At the PBEsol at r2SCAN's lattice level, As-site O (OAs) in AlAs (aluminium arsenide) (charge +1, C3v symmetry, local vibrational mode: the 3rd highest of 5, mostly of atoms other than the defect's O, degenerate, in a phonon gap) (remark: its lab check passed, but had no case like this; the structure may be metastable in r2SCAN) shows a harmonic wavenumber (64-site cell, one k-point) of 309 cm-1.

According to ωB97X-D3(BJ), the transition state of the gas-phase protolysis SiCl(CH3)3 + CH3CH2OH → Si(CH3)3(OCH2CH3) + HCl (singlet path) has a magnitude of the imaginary frequency of 153 cm-1 and a total Hirshfeld charge on the first reactant's atoms of -0.21 e.

According to optB86b-vdW, a bilayer of GaSe-type In2SeTe (Se-In-In-Te from the bottom) in AbbA AbbA stacking (sites labeled bottom to top, uppercase for anions and lowercase for cations) (remark: not checked against measurements; sensitive to the choice of valence shells) has an energy relative to AbbA BccB stacking of 105.27 meV per unit cell and an interlayer spacing between the facing atomic planes of 3.927 Å.

According to r2SCAN meta-GGA, F on O's site next to a vacancy of Si in Si2N2O (Cmc21) (charge -1, C1 symmetry) has a bond length F-Si (at the defect) of 1.581 Å and a net spin moment of 2 μB.

According to DD-PBE0 on HSE06 geometries, Mg-site Ti (TiMg) in MgO (magnesium monoxide) (charge +1, spin 1/2, about D4h symmetry) has a net spin on all the Mg atoms of 0.01 electrons, a net spin on all the O atoms of 0.10 electrons and a net spin on all the Ti atoms of 0.90 electrons.

At the HSE06 on r2SCAN+rVV10 geometries level, a 6-layer stack of BN in Ab Bc Ca Bc Ca Bc stacking (sites labeled bottom to top, uppercase for anions and lowercase for cations) (remark: not checked against measurements) shows a valence band maximum relative to the vacuum above (at K) of -6.507 eV, a share of the valence band maximum on layer 1 from the bottom of 100 %, a share of the valence band maximum on layer 2 from the bottom of 0.00 %, a share of the valence band maximum on layer 3 from the bottom of 0.00 %, a share of the valence band maximum on layer 4 from the bottom of 0.00 % and a share of the valence band maximum on layer 5 from the bottom of 0.00 %.

At the r2SCAN meta-GGA level, diffusion of zinc in bulk molybdenum (remark: this method missed its lab check) shows an energy of the substitutional Zn above the most stable state of Zn there of 0.00 eV and an energy of the pair of substitutional Zn and a vacancy on Mo sites above the most stable state of Zn there of 2.88 eV.

At the harmonic transition-state theory on r2SCAN+rVV10//rev-vdW-DF2 level, dissociation of adsorbed SiCl$_{4}$ into SiCl$_{3}$* and Cl* on Si-terminated WSi$_{2}$(112) (tetragonal phase) bearing 4.0 N(CH$_{3}$)$_{2}$ per nm² (supercell area of 1.24 nm²) (remark: the same calculation in rev-vdW-DF2 missed its lab check on clean surfaces' barriers; the barrier may be too low, as DFT didn't follow the whole path; may be too fast, as any rise to the separated fragments isn't counted) shows a log10 of the forward rate constant in s⁻¹ (200 °C) of 2.5, a log10 of the forward rate constant in s⁻¹ (300 °C) of 4.4, a log10 of the forward rate constant in s⁻¹ (400 °C) of 5.7 and a log10 of the reaction probability per collision from the gas (300 °C, if the layer doesn't block it) of -8.2.

At the r2SCAN on HSE06 geometries level, C on N's site next to Ge on Al's site in wurtzite AlN (P63mc) (charge +1, spin 1/2, about Cs symmetry, nucleus: C with 1 Ge at 1.89 Å and 3 Al at 1.97 to 2.10 Å, part of the defect and with the most spin) shows a net spin on the atom (in its Voronoi cell) of 0.591 electrons.

At the r2SCAN with HSE06 band edges level, Sc on Al's site in GaAl3P4 (P-43m) (an ordered alloy, with the pure elements as reservoirs) (remark: not checked against measurements) shows a formation energy with Fermi level in mid gap of -0.21 eV and a most stable charge with Fermi level in mid gap of 0.00 e.

According to r2SCAN meta-GGA, ZrO$_{2}$ (zirconium(IV) oxide) (P4$_{2}$/nmc, No. 137) (tetragonal structure, [100] uniaxial tensile stress, remaining stresses relaxed to zero) (remark: not checked against measurements; the functionals may not fail in the same way; in r2SCAN an instability sets in before the peak) has an engineering tensile strain at the peak stress of 35 %.

At the transition-state theory on RPBE//r2SCAN+rVV10 level, the reaction SbH3(g) → SbH2* + H* (dissociative adsorption) at the two atoms of one dimer (bare Ge and bare Ge) on otherwise Cl-covered Ge(001)-2×1 (2.56 nm² cell) (remark: r2SCAN+rVV10 missed its lab check on barriers) shows a log10 of the rate of crossing the barrier in s⁻¹ (from the gas at 1 Torr, per free site, 300 °C) of -0.4, a log10 of the rate of crossing the barrier in s⁻¹ (from the gas at 1 Torr, per free site, 400 °C) of 0.0, a log10 of the rate of crossing the barrier in s⁻¹ (from the gas at 1 Torr, per free site, 500 °C) of 0.3, a log10 of the rate constant of crossing the barrier in s⁻¹ (from the adsorbed state, 300 °C) of 7.0, a log10 of the rate constant of crossing the barrier in s⁻¹ (from the adsorbed state, 400 °C) of 7.8 and a log10 of the rate constant of crossing the barrier in s⁻¹ (from the adsorbed state, 500 °C) of 8.5.

At the LAK on r2SCAN geometries level, the nearest metal to an H on metal at an O vacancy holding two H (charge 0) in a-InGaZnO (In:Ga:Zn = 2:1:2) (remark: such values missed their lab check, which had only other elements; a learned potential made the glass; some sites include a lasting rearrangement of the glass) shows a size of the quadrupole coupling C_Q of ¹¹⁵In (mean over 7 sites where that is In) of 281 MHz, a size of the quadrupole coupling C_Q of ¹¹⁵In (lowest of 7 sites where that is In) of 113 MHz, a size of the quadrupole coupling C_Q of ¹¹⁵In (highest of 7 sites where that is In) of 465 MHz and a scatter (1σ) of the size of the quadrupole coupling C_Q of ¹¹⁵In (over 7 sites where that is In) of 131 MHz.

At the r2SCAN with a full core hole level, an O atom (neighbours In at 2.09 Å (which has 5 O), In at 2.11 Å (5 O), In at 2.35 Å (6 O), In at 2.39 Å (6 O)) in amorphous In-Zn oxide (In:Zn = 5:1) (defect-free, quenched sample 2, 1 eV broadening, energy scale calibrated to ZnO's measured peak) (remark: not checked against measurements; a learned potential made the glass) shows a peak cross-section of the O K-edge absorption (1st of 2 peaks) of 1.25 Mb and a peak cross-section of the O K-edge absorption (2nd of 2 peaks) of 0.93 Mb.

According to r2SCAN on HSE06 geometries, O on As's site next to Si on Ga's site in zinc-blende GaAs (F-43m) (charge +1, spin 1/2, about C1 symmetry, nucleus: As with 4 Ga at 2.44 to 2.46 Å, 2.46 Å from the atom with the most spin) (remark: this charge is never the stable one; the isotropic part lacks core polarization; in a test radical the isotropic part was over 25% off the all-electron value) has an isotropic ⁷⁵As hyperfine coupling a of 85.6 MHz and an axial ⁷⁵As hyperfine coupling b (A∥ = a + 2b) of 16.5 MHz.

According to r2SCAN meta-GGA, an O atom (bonded to 3 In at 2.09 to 2.16 Å) (the lower in coupling of 2 such) in In$_{2}$O$_{3}$ in the amorphous state (pristine, quenched model 7) (remark: such values missed their lab check; a learned potential made the glass; the sign means little, as η is near 1) has a quadrupole coupling C_Q of ¹⁷O of -3.20 MHz and a field-gradient asymmetry η of 1.

At the r2SCAN+rVV10 on rescaled rev-vdW-DF2 geometries level, C out-diffusion at the Si-terminated MnP-type RhSi(011) surface (b < a < c setting, C coverage 1.3 nm⁻², lowest-energy site ≤ 2.15 Å deep → lowest-energy surface site) (remark: not checked against measurements; a lower route may have been missed) shows an overall barrier (without zero-point energy) of 0.62 eV.

According to r2SCAN meta-GGA, a complex of Hf-site Zr and the H interstitial ($\mathrm{Zr_{Hf}}$–$\mathrm{H_{i}}$) in o-hafnium(IV) oxide (Pca2$_{1}$, No. 29) (q = -1, point group C1) has a bond length H-Hf (the shortest at the defect) of 1.950 Å and a net spin moment of 0 μB.

At the DFT (PBEsol) level, P_Al substitutional defect at the coincidence-site interface of RuAl(110) and Ta-terminated WC-structured TaN(0001) (area per solute 1.51 nm², supercell with 6:10 surface cells, rotation angle 24.7°, in-plane strains in TaN of 1.6% and -0.5%) (remark: the same calculation in r2SCAN missed its lab check; an idealized interface, with no sites tried inside the TaN; the conductor would break within itself first) shows a Rice-Wang change in the work of separation per solute atom (negative if embrittling) (solute on the RuAl fracture surface) of -0.01 eV.

At the r2SCAN meta-GGA level, the 13 O atoms (those within 4 Å of the defect) at an O vacancy (charge 0; the missing O was bonded to 3 In and 1 Zn; nearest metals In at 1.9 Å, Zn at 1.9 Å, In at 2.1 Å, In at 3.2 Å and Zn at 3.5 Å) in a-InGaZnO (In:Ga:Zn = 3:2:1) (remark: not checked against measurements; a learned potential made the glass; it may ionize in a larger cell) shows a mean initial-state O 1s binding-energy shift (relative to the same atoms without the defect) of 0.01 eV.

At the HSE06 on r2SCAN geometries level, an O atom (bonded to 2 In and 1 Ga; 3.45 Å from the defect) at an O vacancy (charge +2; the missing O was bonded to 3 Ga; nearest metals Ga at 1.7 Å, Ga at 2.3 Å, Ga at 2.3 Å, Ga at 3.4 Å and Ga at 3.6 Å) in a-InGaZnO (In:Ga:Zn = 1:4:1) (remark: such values missed their lab check; a learned potential made the glass; the sign means little, as η is near 1) shows a quadrupole coupling C_Q of ¹⁷O of 4.73 MHz.

According to r2SCAN+rVV10//rev-vdW-DF2, the reaction Ru(Me-amd)2(CO)2* → Ru(Me-amd)2(CO)* + CO* on Ru(0001) precovered with 3.8 NH per nm² (1.59 nm² cell, Me-amd: N,N'-dimethylacetamidinate) (remark: the same calculation in rev-vdW-DF2 missed its lab check on clean surfaces' barriers) has an activation barrier from the adsorbed reactant of 0.35 eV and an energy of the transition state relative to the gas-phase reactant of -4.11 eV.

According to r2SCAN on r2SCAN+rVV10 geometries, intact adsorbed MeOH on clean In$_{0.5}$Ga$_{0.5}$As(110) (adsorption density 0.69 nm⁻²) (remark: the alloy is an ordered stand-in) has a shift of the vacuum level by the adsorbate (relative to the adsorbate-free surface) of -0.41 eV.

According to r2SCAN meta-GGA, a Ga atom (bonded to 5 O; 2.87 Å from the defect) at an O vacancy holding one H (charge +1; as H on metal; the missing O was bonded to 3 Ga; nearest metals Ga at 1.9 Å, Ga at 2.3 Å, Ga at 2.7 Å, Ga at 2.9 Å and Ga at 2.9 Å) in a-InGaO (In:Ga = 1:2) (remark: such values missed their lab check; a learned potential made the glass) has a quadrupole coupling C_Q of ⁷¹Ga of -10.1 MHz and a field-gradient asymmetry η of 0.48.